Calculated properties

According to HSE12, Ca1 Co2 Zr1 (space group P4/mmm) (remark: doubtful) has a lowest zone-center optical phonon frequency (negative if imaginary) of 114.1 cm^-1.
According to GGA-PBEsol, Hf1 Ni4 Sb4 Ti1 Zr1 (space group I-4) has a cell volume per atom of 19.0 Å^3/atom.
At the MACE-MPA-0 (machine-learned potential) level, N1 O2 Ti1 Y1 (space group I2₁2₁2₁) shows a lowest zone-center optical phonon frequency (negative if imaginary) of 37.25 cm^-1.
According to PET-OMat-S (machine-learned potential), lithium indium telluride (LiInTe₂) (space group P-3m1) (+1.5% uniaxial deformation along [11-20], cell otherwise fixed) has a lowest zone-center optical phonon frequency (negative if imaginary) of 72.60 cm^-1.
Experiment gives Mg0.5Zn0.5O (alloy) a band gap of 4.5 eV (film). At the r²SCAN+rVV10 level, MgZnO2 (space group R-3m) (+3.6% shear strain between [0001] and [11-20]) shows a theoretical energy gap of 3.29 eV.
At the HSE06 hybrid DFT level, Ag1 Cd1 Cu1 Ge1 S3 Se1 (space group P1) shows a heat of formation of -0.47 eV/atom.
According to GGA-PBEsol, ordered CuS₀.₄Se₀.₂Te₀.₄ (space group R3m) has a near-Fermi-level density of states (DOS, window half-width ≈ 0.2 eV) of 0.711 states/eV per atom.
According to r²SCAN+D3(BJ), Bi3 O2 S3 (space group I4/mmm) (uniaxial [100] strain of -1.5%) has a theoretical energy gap of 0.38 eV.
According to GGA-PBEsol, Ir1 Ta3 (space group Pm-3n) has a bulk modulus of 262 GPa.
At the AM05 level, Pd1 Pt1 Si4 (space group P4/mmm) shows a near-Fermi-level density of states (DOS, window half-width ≈ 0.2 eV) of 0.293 states/eV per atom.
At the HSE06 hybrid DFT level, Sc2ZrPdPt2 (space group C2/c) (+2% biaxial strain in the (001) plane, other dimensions held) shows a theoretical energy gap of 0.00 eV.
At the HISS level, HfNb3C4 (space group Cmmm) shows a near-Fermi-level density of states (DOS, window half-width ≈ 0.2 eV) of 0.252 states/eV per atom, a Voigt–Reuss–Hill shear modulus of 243.0 GPa, a modulus of elasticity (Hill average) of 583.7 GPa, a VRH Poisson's ratio of 0.201, a longitudinal sound speed in the polycrystalline material of 8.350 km s⁻¹ and a transverse elastic wave velocity in the polycrystal of 5.107 km s⁻¹.